DFT results

HSE06 run on LaN₂ (C2/c), (010) face, 6.1 Å film (remark: doubtful: it includes the strain energy of another functional's geometry) finished: surface energy per unit area = 0.8 J/m²
r²SCAN+rVV10 run on Mg2Si (Fm-3m), (111) surface, 11.0 Å film finished: surface energy per unit area = 0.8 J/m²
HSE06 run on Ca₅Ag (P4/mmm), (110) face, 10.7 Å film (remark: doubtful: it includes the strain energy of another functional's geometry) finished: surface energy per unit area = 0.5 J/m²
HSE06 run on Pt5Ni, (010) film, about 12 Å thick, with Cu for the outermost Pt (remark: doubtful) finished: density of electronic states g(E) within roughly 0.2 eV on either side of the Fermi level = 0.322 states/eV per atom
r2SCAN run on InGaNAs (Pmc21), (110) surface, 9.9 Å film finished: surface energy per unit area = 0.7 J/m²
LDA run on Sc₂CoAl₄Ge₂ (I4/mmm), (100) face, 4.0 Å film finished: work function Φ = 4.2 eV
r2SCAN run on Sc3In2Al (P4/mmm), neutral Sc vacancy (next to 8 In and 4 Sc), 24-atom cell, from the pure elements finished: E_f = 1.3 eV
LDA run on InAl3P3Sb (R3m) finished: harmonic average of the effective mass of holes over crystal directions = 0.255 m_e
r2SCAN run on NbAu₂ (P6/mmm), titanium at the gold position, 1 in 18 finished: density of electronic states g(E) within roughly 0.4 eV on either side of the Fermi level = 0.501 states/eV per atom, spin polarization near the Fermi level = 14.16 %, maximum local spin moment = 0.971 μ_B
HSE06 run on CaLaCuTe3 (P21/m) finished: unit-cell edge length a = 8.875 angstrom, cell parameter along the b axis = 4.346 angstrom, cell parameter along the c axis = 10.12 angstrom, theoretical density = 5.409 g cm⁻³, average nearest-neighbor distance = 2.941 angstrom, lattice parameter β (conventional cell) = 100.5 deg
LDA run on Y₃IrPdAgIn₃ (P3), magnesium at the indium position, 1 in 9 finished: density of electronic states g(E) within roughly 0.4 eV on either side of the Fermi level = 0.570 states/eV per atom
v2-sregTM run on LaCuIn₂, (001)-cut slab, about 11 Å thick (on the ordered crystal's own axes), with Cd for the outermost In finished: density of electronic states g(E) within roughly 0.2 eV on either side of the Fermi level = 0.697 states/eV per atom